* W (110), bare, reaction Mo(PhEt)2 → C16H19Mo* + H* (by C-H scission; Mo(PhEt)2 = bis(ethylbenzene)molybdenum) at a full inhibitor layer of butanal (bound by butanal → C4H7O* + ½ H2; 4.0 per nm²), surface cell area 1.48 nm², p = 10 Pa: transition-state theory on rev-vdW-DF2//r²SCAN+rVV10 (remark: not checked against measurements; with estimated vibrations) Arrhenius activation energy referenced to the adsorbed state at 250 °C 1.84 eV, log k (base 10, k in s⁻¹) for the surface reaction from the adsorbed state at 250 °C -6.1, common logarithm of the rate coefficient for the reverse process (per second) at 250 °C 5.0, log10 of the probability of reaction per gas-surface collision at 250 °C -19.2
* free-standing defect-free H-phase MoS<sub>2</sub> monolayer with one W adatom, at 2% biaxial tensile strain: HSE06+rVV10 on r²SCAN+rVV10 geometries (remark: the same calculation in r2SCAN+rVV10 missed its lab check) E<sub>TS</sub> − E<sub>free</sub> atom for penetration through the sheet -2.39 eV